First-principles data

monoclinic Zr6C5O (C2/m, #12) was studied in r2SCAN, where its Tc (μ* = 0.10) equals 1.0 K and its Tc (μ* = 0.16) equals 0.00 K.
Within r²SCAN+rVV10 and r²SCAN, Bi2Te2Se (P21/m) is found to have an electron polaron coupling constant α of 0.561, an electron-polaron binding energy Eb of 7.7 meV, a polaronic electron mass of 0.16 m0 and a mean longitudinal optical phonon energy of 14 meV.
SrCuScS3 (Cmcm) was studied in r2SCAN, where its E_f equals -1.86 eV per atom.
Electrons in orthorhombic Na2Ca2C3O9 (Amm2, #38) was studied in r²SCAN with spin–orbit coupling, where its thermopower at 600 K for a doping level of 1e+18 cm⁻³ equals -546 μV/K, its thermopower at 600 K for a doping level of 1e+19 cm⁻³ equals -349 μV/K, its thermopower at 600 K for a doping level of 1e+20 cm⁻³ equals -165 μV/K and its thermopower at 600 K for a doping level of 1e+21 cm⁻³ equals -43 μV/K.
double perovskite WCoBa2O6 was studied in r²SCAN+U, where its pressure coefficient of the highest-frequency mode equals 5.3 cm-1/GPa, its mode Grüneisen parameter γ of the highest optical phonon equals 0.92, its smallest Gruneisen parameter of phonon modes at 50 cm-1 and above equals 0.55 and its incompressibility equals 141 GPa.
Within HSE06 with spin–orbit coupling, holes in monoclinic Ba2P2S6 (P21/c, #14) is found to have a thermopower at 300 K for a doping level of 1e+18 cm⁻³ of 700 μV/K, a thermopower at 300 K for a doping level of 1e+19 cm⁻³ of 502 μV/K, a thermopower at 300 K for a doping level of 1e+20 cm⁻³ of 307 μV/K and a thermopower at 300 K for a doping level of 1e+21 cm⁻³ of 127 μV/K.
Within r²SCAN+U and HSE06, rhombohedral Fe4NiMgO8 (R3m, #160) is found to have a high-frequency dielectric constant ε∞ of 4.77, a vibrational part of the static dielectric constant of 8.84, an index of refraction of 2.18, a Δn of 0.076, a R (below Eg) of 0.138 and an αe of 19.8 Å³ per formula unit.
Within r²SCAN with spin–orbit coupling, holes in orthorhombic Bi2SeS2 (Immm, #71) (remark: The undoped crystal's own electrons and holes change the coefficient by 10 μV/K or more up to 10¹⁹ per cm³ at 600 K and up to 10²⁰ at 900 K, and the second set's often at heavier doping and lower temperature too. Those values, of which some even have their sign reversed, hang on the gap, and on giving electrons and holes the same relaxation time. r2SCAN usually makes a gap too narrow. HSE06 gives these bands a gap of 0.41 eV) is found to have a thermopower at 600 K for a doping level of 1e+18 cm⁻³ of 67 μV/K, a thermopower at 600 K for a doping level of 1e+19 cm⁻³ of 344 μV/K, a thermopower at 600 K for a doping level of 1e+20 cm⁻³ of 210 μV/K and a thermopower at 600 K for a doping level of 1e+21 cm⁻³ of 76 μV/K.
Electrons in anhydrite (CaSO4) was studied in HSE06 with spin–orbit coupling, where its thermopower at 900 K for a doping level of 1e+18 cm⁻³ equals -553 μV/K, its thermopower at 900 K for a doping level of 1e+19 cm⁻³ equals -356 μV/K and its thermopower at 900 K for a doping level of 1e+20 cm⁻³ equals -172 μV/K.
Within r²SCAN with spin–orbit coupling, monoclinic Sr3Ge2N2 (P21/m, #11) (remark: The undoped crystal's own electrons and holes change the coefficient by 10 μV/K or more up to 10²¹ per cm³ at 300 K, up to 10²¹ at 600 K and up to 10²¹ at 900 K, and the second set's often at heavier doping and lower temperature too. Those values, of which some even have their sign reversed, hang on the overlap, and on giving electrons and holes the same relaxation time. r2SCAN can close a real gap. HSE06 gives these bands no gap) is found to have an intrinsic carrier concentration at 300 K of 3.7e+21 cm^-3, an intrinsic carrier concentration at 600 K of 3.6e+21 cm^-3 and an intrinsic carrier concentration at 900 K of 3.6e+21 cm^-3.
Within r²SCAN+U, tetragonal FeBa2Ge2O7 (P-421m, #113) is found to have a cell volume per atom of 16.6 Å³/atom.
Holes in tetragonal SnMg2SiAs4 (I-4, #82) was studied in HSE06 with spin–orbit coupling, where its (S²σ/τ)_max at T = 300 K equals 10 ×10¹⁰ W/(m K² s), its (S²σ/τ)_max at T = 600 K equals 33 ×10¹⁰ W/(m K² s) and its (S²σ/τ)_max at T = 900 K equals 55 ×10¹⁰ W/(m K² s).
rhombohedral YLa3S6 (R-3, #148) was studied in r²SCAN+rVV10, where its root-mean-square displacement of La along one axis at 298 K equals 0.099 angstrom, its root-mean-square displacement of Y along one axis at 298 K equals 0.098 angstrom and its root-mean-square displacement of S along one axis at 298 K equals 0.110 angstrom.
tetragonal CuN3 (I41/amd, #141) was studied in r²SCAN and r²SCAN+rVV10 (remark: has imaginary modes), where its high-frequency dielectric constant ε∞ equals 6.77, its index of refraction equals 2.60, its Δn equals 0.988, its R (below Eg) equals 0.198, its αe equals 7.15 Å³ per formula unit and its highest infrared-active longitudinal optical mode frequency equals 2202 cm-1.
orthorhombic BiBa2RbO5 (Immm, #71) was studied in r2SCAN, where its ω_max equals 623 cm-1, its highest zone-center longitudinal optical phonon frequency equals 588 cm-1, its first moment of the normalized phonon density of states equals 229 cm-1, its equivalent Debye temperature for the first phonon frequency moment equals 439 K, its widest phononic band gap equals 29 cm-1 and its ZPE equals 42.5 meV/atom.
monoclinic SrSnP2O8 (C2/c, #15) (at 600 K) was studied in r2SCAN, where its heat-carrier mean free path (median) equals 10 nm, its median group speed of heat-conducting phonon modes equals 2.9 km/s and its median heat-carrier lifetime equals 3.2 ps.